compound, symmetry, case, method, remark, result
amorphous In-Zn oxide (In:Zn = 1:2), -, "Zn atom (bonded to 4 O; to 5 O without the defect; 3.44 Å from the defect) at interstitial H (charge -1; as a hydroxyl; nearest metals Zn at 2.4 Å, Zn at 2.4 Å, In at 2.6 Å, In at 2.7 Å and Zn at 2.7 Å)", LAK on r2SCAN geometries, "such values missed their lab check; a learned potential made the glass; it may ionize in a larger cell; metals trap two of the electrons, and in HSE06 such forms are almost never as stable as charge +1; includes a lasting rearrangement of the glass", ⁶⁷Zn C_Q -17.1 MHz
the transition state of the gas-phase reaction MoCp2 + Si(OH)(CH3)(OSiH3)2 → MoH(OSi(CH3)(OSiH3)2)Cp2, -, triplet path; second reactant: a molecular model of a silanol beside a methyl; surface modeled: a low-k organosilicate, ωB97X-D3(BJ), -, imaginary frequency ν‡ (absolute value) 738 cm-1; Hirshfeld charge of the first reactant fragment 0.55 e; net spin population on the first reactant fragment 1.86
4H-silicon carbide, -, "missing carbon atom next to phosphorus incorporated on the silicon sublattice, on the quasi-cubic site of C and the quasi-cubic site of Si, net spin 0 μB at charge +1 and 1 μB at charge 0, in a metastable form at charge +1", HISS, such values missed their lab check, "energy released on relaxing charge state +1 from the equilibrium geometry of charge state 0 to its own 0.59 eV; Huang–Rhys factor S for relaxation in charge state +1 from the geometry of charge state 0 14; energy of the effective phonon mode at charge +1, 1D configuration coordinate for the +1/0 transition 37 meV; energy released on relaxing charge state 0 from the equilibrium geometry of charge state +1 to its own 0.58 eV; Huang–Rhys factor S for relaxation in charge state 0 from the geometry of charge state +1 13; energy of the effective phonon mode at charge 0, 1D configuration coordinate for the +1/0 transition 40 meV"
adsorbate-free Ag(111) surface, -, "ordered monolayer of the alkyne C8H6 (R-C≡CH → RCC* + ½ H2, R = phenyl), 4.63 molecules per nm², 2 per cell", rev-vdW-DF2, this kind of calculation missed its lab check; such changes were mostly too negative, work function shift ΔΦ on coating -1.50 eV
short-circuited Pt(111)/wurtzite Al₀.₆₇Sc₀.₃₃N(0001)/Pt(111) capacitor, -, "8 cation planes thick, ordered alloy with zigzag chains of the rarer cation, fcc Pt strained to fit the film, abrupt single-domain model, with Ta in place of the metal of the electrode's first plane at its top interface, polarized toward the top interface", r2SCAN+rVV10, not checked against measurements; an electrode reconstructed, fraction of the bulk out-of-plane polarization retained at the center of the film 100 %
HZO (HfZrO₄), "Pc, monoclinic", "tungsten incorporated on the hafnium sublattice next to aluminum incorporated on the hafnium sublattice, an ordered alloy, in its lowest form at each charge", DFT (r2SCAN), not checked against measurements, "Ω_rel for q = +1 with E_F at the valence-band maximum -7.3 Å³; trace of the relaxation volume tensor for q = +1, E_F at the CBM -5.2 Å³; sensitivity of the defect formation energy to biaxial tensile strain in the (001) plane, charge state +1, electron chemical potential at the VBM 86 meV/%; first derivative of the defect formation energy with respect to tensile strain, [100] uniaxial stress, q = +1, Fermi level pinned at the top of the valence band -45 meV/%"
reaction SiHCl₃* → SiHCl₂* + Cl* on Si-terminated C54-TiSi₂(111) precovered with 10.3 Cl per nm², -, 1.36 nm² cell, RPBE//rev-vdW-DF2, "the surface itself rearranges; the layer rearranges into a lower form than its reference; the layer has a lower arrangement that the search missed; counts from the reactant's rearranged layer; the top may be too high, as its layer is in a higher form than the reactant's; may include a further rebuilding of the surface; the reactant is unbound in this method, so this means little", "intrinsic activation energy of the surface step, from the adsorbed reactant 3.25 eV"
"Zr-doped layered hexagonal AlN with charge-compensating cation vacancies (Zr on 6.25%, vacancies on 2.08% of cation sites), layers held flat", -, "clamped to the wurtzite phase's (0001) plane at +3% biaxial strain, one quasi-random Al44Zr3N48 cell", r2SCAN+rVV10, -, average QTAIM atomic charge of Al 2.53 e; average QTAIM atomic charge of Zr 2.33 e; average QTAIM atomic charge of N -2.46 e
2H-molybdenum ditelluride, -, manganese in an interstitial position, hybrid DFT (HSE06), a lower state may be missing; this method missed its lab check on levels, ZPL energy for electron capture by the +1 charge state 0.77 eV; Franck-Condon shift d_FC for capture of an electron by a center of charge +1 0.38 eV; vertical emission energy for radiative electron capture by the +1 state 0.39 eV
Mo((CH3)3CN)2Cl2 adsorbed on Mo(110) precovered with 11.4 Si per nm², -, 1.75 nm² cell, RPBE//rev-vdW-DF2, the same calculation in rev-vdW-DF2 missed its lab check on clean surfaces; the surface itself rearranges; an adsorbed state may be short-lived, ΔE_ads (negative for stable adsorption) 0.31 eV
amorphous 3:2:1 indium-gallium-zinc oxide, -, "In atom (bonded to 5 O; to 6 O without the defect; 3.89 Å from the defect) at an O vacancy (charge 0; the missing O was bonded to 1 In, 1 Ga and 1 Zn; nearest metals Zn at 1.6 Å, Ga at 1.6 Å, In at 2.2 Å, Ga at 3.2 Å and Ga at 3.7 Å)", DFT (r2SCAN), not checked against measurements; a learned potential made the glass; with the core hole its sign may differ, "initial-state In 1s core-level shift (CLS) from the mean In binding energy in the defect-free film 0.12 eV; In 1s binding energy shift in the initial-state approximation, relative to the same atom without the defect 0.09 eV"
transition state of the gas-phase abstraction MoHCp(CO)3 + CH3 → MoCp(CO)3 + CH4, -, doublet path, ωB97X-D3(BJ), -, d(Mo–H) of the breaking bond 1.73 Å; MBO(Mo–H) for the breaking bond 0.66; incipient C–H bond distance 2.02 Å; MBO(C···H) for the bond being formed 0.18